Calculations on Tl-doped 3C-SiC (F-43m) with 3.12% of the C sites substituted (1.5×10²¹ cm⁻³) (periodic array of neutral dopants, at the undoped r2SCAN lattice, no spin-orbit coupling) with LAK on r²SCAN geometries (remark: not checked against measurements) yield a calculated mean energy of the majority-spin Tl p level in the gap (above the valence band edge) of 1.66 eV, a calculated bottom of the majority-spin Tl p level in the gap (above the valence band edge) of 1.30 eV, a calculated top of the majority-spin Tl p level in the gap (above the valence band edge) of 1.95 eV, a filling of the majority-spin Tl p level in the gap of 100 % and a share on Tl of the majority-spin Tl p level in the gap of 31 %. With HSE06, we obtain for Zr_Hf–F_O in m-HfO2 (charge 0, spin 1/2, on the O site with 3 Hf at a mean 2.08 Å, about C1 symmetry, nucleus: Hf with 7 O at 2.06 to 2.24 Å, 3.36 Å from the atom with the most spin) a net spin on the atom (in its Voronoi cell) of 0.060 electrons, a net p spin on the atom (in its PAW sphere) of 0.001 electrons and a net d spin on the atom (in its PAW sphere) of 0.049 electrons. With PBEsol on HSE06 geometries, we obtain for Y on Zr's site in ZrSiO4 [I41/amd] (charge 0, spin 1/2, about C1 symmetry) (remark: the defect's images may have set the spin's place) a net spin on all the O atoms of 1.03 electrons, a net spin on all the Si atoms of -0.01 electrons, a net spin on all the Y atoms of 0.00 electrons and a net spin on all the Zr atoms of -0.02 electrons. Calculations on O_N–Fe_Ga in GaN (gallium nitride) (charge +1, spin 5/2, about Cs symmetry, nucleus: Ga with 4 N at 1.94 to 1.96 Å, 3.18 Å from the atom with the most spin, mean of 2 alike) with r²SCAN on HSE06 geometries (remark: the isotropic part lacks core polarization; in a test radical the isotropic part was over 25% off the all-electron value) yield an isotropic ⁶⁹Ga hyperfine coupling a of 7.48 MHz and an axial ⁶⁹Ga hyperfine coupling b (A∥ = a + 2b) of 1.26 MHz. With rev-vdW-DF2, we obtain for HCOOH on the Ir(211) surface at a hexafluoroacetylacetonate precoverage of 1.6 nm⁻² (1.82 nm² cell, hfac: hexafluoroacetylacetonate) a net Bader charge on the adsorbate of 0.06 e, a work function change on adsorption of -0.31 eV and a highest harmonic wavenumber of the adsorbate of 3049 cm-1. Calculations on monoclinic (P21/c) HfO2 with Y on 6.25% of the cation sites and compensating vacancies on 1.56% of the O sites (clamped to the polar phase's (001) plane at +2% biaxial strain, in its own lowest orientation, one quasi-random Hf30Y2O63 cell) with LDA (remark: not checked against measurements) yield an energy relative to the polar Pca21 film of -69.6 meV per formula unit. With transition-state theory with Eckart tunneling on ωB97M-V//ωB97X-D3(BJ), we obtain for the gas-phase abstraction pathway from Ga(C2H5)3 + O to Ga(C2H4)(C2H5)2 + OH (remark: in ωB97M-V at 300 °C it's limited by collisions, so only an upper bound; overstated, as the saddle lies below the reactants; the pair may be trapped as a complex) a log10 of the rate constant in cm³ molecule⁻¹ s⁻¹ (100 °C, high-pressure limit) of -9.2, a log10 of the rate constant in cm³ molecule⁻¹ s⁻¹ (200 °C, high-pressure limit) of -9.2, a log10 of the rate constant in cm³ molecule⁻¹ s⁻¹ (300 °C, high-pressure limit) of -9.1 and a log10 of the rate constant in cm³ molecule⁻¹ s⁻¹ (400 °C, high-pressure limit) of -9.1. With PBEsol + harmonic transition-state theory on rescaled r²SCAN geometries and vibrations, we obtain for interstitial Ar (Ar_i) diffusion in cubic CoSi2 (cobalt silicide) [Fm-3m] (at rest Ar takes a site of Co and pushes that atom out, under 1 bar of Ar, as if the solution stayed dilute and no compound formed) (remark: not checked against measurements; the small cell strains the saddle, raising its energy; one saddle of the network is mostly a move of host atoms, with an assumed prefactor; an unconverged hop may be higher; a lower path may have been missed) a log10 of the permeability in atoms/(m s) (100 °C) of -119.8, a log10 of the permeability in atoms/(m s) (400 °C) of -59.3 and a log10 of the permeability in atoms/(m s) (800 °C) of -31.2. Calculations on the breaking of the Zr-O bond in a cluster model of ZrO2, Zr(OH)3-OZr(OH)3, on reaction with F⁻ in the aqueous phase (no further explicit waters, etchant at 1 mol/L, a path on which the metal first binds the new group) with PBE0-D3(BJ)/SMD//B3LYP-D4 (remark: this method missed its lab check; includes the metal's uptake of water; the metal may hold too few waters; with so few waters the separated reactants lie too high, so the etchant seems too reactive; forms with a further bridge, which can be much lower, were left out) yield a Gibbs energy of the reactant complex relative to the separated reactants (25 °C) of -51.2 kJ/mol, a Gibbs energy of the first transition state relative to the separated reactants (Zr-F forms, 25 °C) of -31.7 kJ/mol, a Gibbs energy of the intermediate relative to the separated reactants (with the bond whole and a new group other than water on the metal, 25 °C) of -93.6 kJ/mol, a Gibbs energy of the second transition state relative to the separated reactants (Zr-O breaks, 25 °C) of -7.8 kJ/mol and a Gibbs energy of the product complex relative to the separated reactants (25 °C) of -13.9 kJ/mol. With PBEsol, we obtain for the band of the O-H stretch of OH bonded to Ga and Ti (one mode per cell) at the reacting site after the step O-H* + TiCl4 → O-TiCl3* + HCl on amorphous InGaZnO4 with 6.9 OH per nm² (1.2 nm² cell) (remark: not checked against measurements; one small patch, and a learned potential made the glass; the product may have lower forms; rough, from few k-points) an infrared intensity (per cell, summed over both in-plane directions) of 59 km/mol. With LAK ΔSCF on r²SCAN geometries, we obtain for an O atom (neighbours Ga at 1.81 Å (which has 4 O), Zn at 1.92 Å (4 O), Zn at 1.97 Å (4 O); 2.63 Å from the defect) at an O vacancy (charge +2; the missing O was bonded to 2 Ga and 2 Zn; nearest metals Ga at 2.0 Å, Zn at 2.4 Å, Ga at 2.8 Å, Zn at 2.9 Å and Zn at 3.3 Å) in amorphous InGaZnO_x (In/Ga/Zn molar ratio 1/4/1) (remark: not checked against measurements; a learned potential made the glass; without the cell's charged background, about 0.2 eV higher per unit of positive charge) a core-level O 1s binding-energy shift (relative to its element's mean in the defect-free film) of -0.16 eV. Calculations on V_C–Mg_C in cubic diamond (C) (in its lowest form at each charge) with r2SCAN (remark: the spin is unsure) yield a transition level above valence band (-1/-2) of 2.55 eV, a pressure coefficient of the transition level's height above the valence band (-1/-2) of 1 meV/GPa and a pressure coefficient of the transition level's depth below the conduction band (-1/-2) of 4 meV/GPa.